Within r2SCAN meta-GGA, the (11-21) facet of CaLa3AlS7 (No. 173) is found to have a surface formation energy of 0.72 J m⁻².
NaBC (No. 194) was studied in the study of doping limits (r2SCAN, against HSE06's band edges), where its EC − EF at the n-type doping limit equals 0.87 eV and its p-type pinning energy relative to the VBM equals -0.23 eV.
Within r2SCAN meta-GGA, Zr2NiGa3 (P2/m) is found to have an average volume per atom of 16.6 A^3/atom.
luzonite-type In3GaAs4 (P-43m) was studied in r2SCANh, where its average volume per atom equals 26.7 A^3/atom.
Within r2SCAN meta-GGA, LaCuZn (No. 189) is found to have a calculated VBM–CBM gap of 0.00 eV.
Within r2SCAN+U, Cr8Hf7MoF48 (No. 139) is found to have a heat of formation of -3.45 eV atom⁻¹.
Y2O2(O2) (C2/m) was studied in HSE06 hybrid DFT, where its static dielectric constant ε0 equals 11.2.
sulvanite Cu3NbTe4 (P-43m) (gap: HSE06, wavelength: 589, thickness: 500) was studied in r2SCAN+rVV10, where its calculated Kane energy parameter of the lowest vertical band-to-band transition equals 0.00 eV.
Within r2SCAN+rVV10, against HSE06's band edges, Sn on the Se site in beta-InSe (No. 194) is found to have an EC − ED of 1.02 eV, an acceptor level above the VBM of 0.74 eV, a distance of the deepest charge transition level from the closer band edge of 0.46 eV, a defect emission peak energy of 0.41 eV and a defect capture barrier Eb (classical) of 0.13 eV.
Within r2SCAN meta-GGA, the (100) facet of alpha-Zr5Si4 is found to have a work function φ of 3.96 eV.
Sc6Rh2In (No. 71) was studied in r2SCAN meta-GGA, where its incompressibility equals 82 GPa.
Within a learned potential, harmonic, on a structure that the potential relaxed and DFT didn't, Ba16SbP7O24N8 (No. 8) is found to have a wavenumber of the lowest-lying q = 0 optical phonon computed with an ML potential (negative for an unstable mode) of -35 1/cm, a highest zone-centre mode wavenumber from an ML force field neglecting LO/TO splitting of 1098 1/cm, a lowest vibrational wavenumber among modes that double the unit cell (machine-learned force field, negative when imaginary) of -41 1/cm, a most negative phonon frequency (MLIP, 0 if no imaginary modes) of -41 1/cm and a highest phonon wavenumber calculated with a machine-learning force field of 1121 1/cm.
Mg2AuBS4 (No. 121) was studied in r2SCAN meta-GGA (remark: no self-trapped carrier was found), where its self-trapping energy EST of a hole equals 0.00 eV.
ErNi3Al9 (No. 155) was studied in r2SCAN meta-GGA, where its square root of the Fermi-surface average of v_F² equals 6.47 10⁵ m/s, its plasma frequency ωp along a equals 3.48 eV, its unscreened plasma frequency along b equals 3.48 eV and its c-axis plasma energy ħω_p equals 3.07 eV.
Within r2SCAN+rVV10, the (01-12) surface of SnTe5 (P-3m1) is found to have a surface formation energy of 0.36 J m⁻².
The (110) facet of Mg2Ir5AlB2 (No. 127) was studied in r2SCAN meta-GGA, where its work function φ equals 4.35 eV.
Interstitial Co in Pt13B2 (No. 2) was studied in r2SCAN meta-GGA (remark: for that concentration alone, with the framework broken), where its interstitial cobalt binding energy equals -2.10 eV.
Within r2SCAN meta-GGA, VNi (P4/mmm) is found to have a heat of formation of -0.18 eV atom⁻¹.
Within r2SCAN meta-GGA, Zr8Nb7MoC16 (No. 2) is found to have a magnetic moment of 0.00 μB per atom.
Within DFT (PBEsol), the (110) facet of orthorhombic RuB2 is found to have a surface formation energy of 2.38 J m⁻².
KAsO3 (No. 19) was studied in r2SCAN meta-GGA, where its ρ equals 3.07 g/cm3, its energy relative to the most stable decomposition products equals 10 meV per atom and its cohesive energy equals 4.08 eV atom⁻¹.
Ti3Cd3O (No. 227) was studied in r2SCAN meta-GGA, where its modulus of rigidity (G) equals 47 GPa and its E-modulus equals 124 GPa.
Within r2SCAN meta-GGA, a neutral N vacancy in Hf4AlC2N (No. 186) (N-rich) is found to have a ΔEf of 3.74 eV.
CaSeO3 (No. 14) was studied in r2SCAN+rVV10, where its magnetic moment equals 0.00 μB per atom.